Simulation summary

| compound | space group | system | theory | remark | result |
|---|---|---|---|---|---|
| Pu$_{3}$UNa$_{4}$S$_{8}$ | R$\bar{3}$m, No. 166 | - | DFT (r2SCAN) | - | other spins edge below the valence band top 2.40 eV; other spins edge above the conduction band bottom 0.95 eV |
| Ca2Au2Sn | C2/c | 197Au Mössbauer spectrum | DFT (r2SCAN) | - | quadrupole splitting (Au) 4.11 mm/s; field gradient Vzz (Au) 38.3 ×10²¹ V/m²; field gradient's asymmetry (Au) 0.25 |
| a-Ti$_{0.9}$Y$_{0.1}$O$_{1.95}$/SiGe$_{3}$ stack | - | - | DFT (r2SCAN) | a learned potential made the glass; this method failed its lab check | insulator density 3.487 g/cm³; insulator's optical permittivity 4.427 |
| Ir$_{2}$BaSi$_{9}$ | C2/c, No. 15 | - | DFT (r2SCAN) | - | field gradient's asymmetry (Ba) 0.10 |
| Al$_{2}$HfSc | Cmmm, No. 65 | - | DFT (r2SCAN) | - | fastest magnon speed 36 km/s |
| CuAu-type PtNi | - | - | DFT (r2SCAN) | - | field gradient Vzz (Pt) 5.67 ×10²¹ V/m²; field gradient's asymmetry (Pt) 0.00 |
| Fd-3m C(100) on I4mm Pb2ZrTiO6(110) [perovskite (100)] | - | - | r2SCAN+rVV10 | - | interface dipole 1.99 eV |
| ScAu$_{2}$FeO$_{6}$ | C2/c, No. 15 | - | r2SCAN + SOC | - | orbital moments (spins along [3 0 −4], Fe) 0.028 μB; orbital moments (spins along b, Fe) 0.027 μB |
| IrGe$_{4}$ | Ccce, No. 68 | Ir-193 Moessbauer spectrometry | DFT (r2SCAN) | - | quadrupole splitting (Ir) 2.63 mm/s; field gradient Vzz (Ir) 16.6 ×10²¹ V/m²; field gradient's asymmetry (Ir) 0.38 |
| In$_{2}$IrMg$_{8}$ | Immm, No. 71 | Ir-193 Moessbauer spectrometry | DFT (r2SCAN) | - | quadrupole splitting (Ir) -1.92 mm/s; field gradient Vzz (Ir) -12.3 ×10²¹ V/m²; field gradient's asymmetry (Ir) 0.25 |
| SiN$_{2}$ | Pa$\bar{3}$, No. 205 | - | DFT (r2SCAN) | - | hole polaron mass 1.0 m_e |
| Ru$_{4}$TiBa$_{10}$O$_{20}$ | Fmm2, No. 42 | - | DFT (r2SCAN) | - | rms displacement along one axis at 298 K (Ba) 0.078 Å; rms displacement along one axis at 298 K (Ti) 0.070 Å; rms displacement along one axis at 298 K (Ru) 0.056 Å; rms displacement along one axis at 298 K (O) 0.088 Å |